Within HSE, Cd4HgSeTe4 in R3m, No. 160 is found to have a V/N of 34.0 Å3/atom. Within LDA, KCdSb in P4/nmm, No. 129 is found to have a V/N of 29.2 Å3/atom.